r2SCAN predicts that triclinic TaVO$_5$ (P$\bar{1}$) has an alloy formation enthalpy from the C2/c parent compounds Ta$_2$O$_5$ and V$_2$O$_5$ of 21.26 meV atom⁻¹.